DFT results

Formula	System	Theory	Remark	Ir 4f7/2 binding energy (referenced to the Fermi level, calibrated to one measured line) [eV]	Iridium 4f7/2 core-electron binding energy shift (ΔCEBE) from the same level in the substrate [eV]	Ir 4f7/2 initial-state shift vs. the substrate line [eV]	Final-state relaxation term in BE(Ir 4f7/2) − BE(substrate Ir 4f7/2) [eV]
Ir(111)-(2×2) with 0.25 ML of O in fcc sites	surface Ir atom (bonded to H and 9 Ir; 1.2 Å below the adsorbate-free surface's top heavy atom) beside reacted pyridine (split into C5H4N (on Ir and O) and H (on Ir)), adsorption density 0.98 nm⁻²	r2SCAN ΔSCF on r2SCAN+rVV10 geometries	its lab check passed, but had no case like this; other products may be lower	60.67	-0.14	-0.31	0.17